Computed values

At the r2SCAN+rVV10 level, the (110) surface of Ba4P2O (Cmce) (ending in half a plane of O over P) shows a displacement of surface oxygen atoms away from the middle of the slab of -0.42 Å.